Calculated properties

Fe2Ir5Rh5 (space group #2) by r2SCAN meta-GGA -> resistivity–mean free path product along the worst axis 16.5 ×10⁻¹⁶ Ω m²
Ag2GaGeSr (space group #44) by r2SCAN meta-GGA -> resistivity–mean free path product along the worst axis 19.5 ×10⁻¹⁶ Ω m²
La3ScSn2 (space group Immm) by r2SCAN meta-GGA -> resistivity–mean free path product along the worst axis 48.1 ×10⁻¹⁶ Ω m², transport spin polarization 48 %
CuPt2 (space group #62) by r2SCAN meta-GGA -> resistivity–mean free path product along the worst axis 16.1 ×10⁻¹⁶ Ω m²